compound, space group, system, method, result, expt.
WC-type vanadium nitride, -, -, r2SCAN, DOS within ~0.4 eV of EF 0.201 states/eV per atom; G_VRH 279.7 GPa; Young's modulus E in the Hill approximation 665.4 GPa; elastic modulus C11 671.6 GPa; elastic modulus C12 200.6 GPa; elastic modulus C13 131.0 GPa, "VN (Fm-3m): shear modulus 159 GPa (isotropic average); VN (NaCl type, Fm-3m): Young's modulus 357 GPa"
tetragonal Hf3 Te2, "I4/mmm, #139", "iodine incorporated on the tellurium sublattice, on 1 of 10 sublattice sites", HSE06+D3(BJ), DOS within ~0.4 eV of EF 0.368 states/eV per atom, -
orthorhombic molybdenum disilicide (MoSi2), "Pnma, #62", -, TASK, DOS within ~0.4 eV of EF 0.088 states/eV per atom, -
orthorhombic Ir1 Si1 Ta1, "Pnma, #62", "tungsten incorporated on the tantalum sublattice, on 1 of 8 sublattice sites", r2SCAN, DOS within ~0.4 eV of EF 0.316 states/eV per atom, -